Computed values

near-interface oxygen vacancy in a-La₂O₃/a-HfO₂ (within a-HfO₂, 3.2 Å beyond interface 2, first shell of 3 Hf) was studied in HSE06 (remark: one site in one model; a metastable level; not converged with the cell's size; a lower structure may be missing; this method missed its lab check; includes rebonding), where its vertical level above valence band of amorphous La2O3 (charge +1 to +2) equals 1.91 eV, its relaxation energy after the vertical transition (charge +1 to +2) equals 1.57 eV and its mass-weighted displacement ΔQ between the charge states (+2/+1) equals 11.2 amu^½ Å.